DFT results

PW91 predicts that BiMnNa in P4/nmm, No. 129 (+1.5% isotropic strain within the (110) plane) has a calculated smallest direct gap of 0.421 eV.
LDA predicts that cubic TlCsCl3 in Fm-3m, No. 225 has a calculated smallest direct gap of 1.114 eV.
HSE06 gives PbZrSi2O8 in Pmmm, No. 47 a calculated smallest direct gap of 1.758 eV.
HSE06@PBE gives α-BeO (+1% biaxial strain parallel to (0001), zero out-of-plane strain) a calculated smallest direct gap of 9.253 eV. As measured, unstrained BeO (wurtzite, P63mc) has a band gap of 10.59 eV.
PBE gives Si2Bi3PO14 in P1 a calculated smallest direct gap of 0.739 eV.
PBE gives NiO2 in Fd-3m, No. 227 (-2% isotropic strain within the (001) plane) (remark: doubtful: the k-points may have missed a band edge, or a crossing of bands) a calculated smallest direct gap of 1.160 eV.
LDA gives Al2PAs in R3m, No. 160 a calculated smallest direct gap of 2.094 eV.
HSE06+D3(BJ) predicts that cubic Ag2O has a calculated smallest direct gap of 1.176 eV. In the lab, it shows a band gap of 1.4 eV.